Simulation summary

When a bilayer of WSiGeN4 (N-Si-N-W-N-Ge-N from the bottom) with its upper layer shifted 1/6 of the cell's long diagonal from AbBcBbA AbBcBbA stacking (sites lettered from the bottom, anions in capitals, AbBcBbA BcCaCcB is at 1/3) is calculated with r2SCAN+rVV10 (remark: not checked against measurements), the energy relative to AbBcBbA BcCaCcB stacking is 41.63 meV per unit cell, the interlayer spacing between the facing atomic planes is 3.201 Å and the electrostatic potential step (vacuum above minus below) is -976.9 mV.